DFT results

| Compound | Symmetry | Theory | Ionisation energy [eV] |
|---|---|---|---|
| rhombohedral AlGaAsP(11$\bar{2}$0) | R3m | r2SCAN | 5.52 |